Calculated properties

Formula & System & Method & Remark & Result \\
\hline
clean Si-Co-Si trilayer-terminated CoSi2(111) & Cl atom (bonded to Ta; Cl-Ta 2.36 Å) of intact adsorbed TaCl5, surface coverage 0.91 nm⁻² & r2SCAN ΔSCF on r2SCAN+rVV10 geometries & not checked against measurements; at best metastable, as a reacted form is lower & initial-state part of the Cl 2p3/2 shift (relative to Cl bonded to Ta in gaseous TaCl5, a mean over 5 such atoms, after adding the adsorbate-free surface's work function) -0.92 eV \\
adsorbate-free Al(111) & Cl atom (bonded to Si; one of 4 alike) of intact adsorbed Si2Cl6, surface coverage 0.91 nm⁻² & r2SCAN ΔSCF on r2SCAN+rVV10 geometries & not checked against measurements; partly dissociated, with a bond stretched by over 18%; at best metastable, as a reacted form is lower & Cl 2p3/2 BE shift, initial-state part (adsorbate-free surface WF added, reference: Cl bonded to Si in gas-phase Si2Cl6) -0.83 eV \\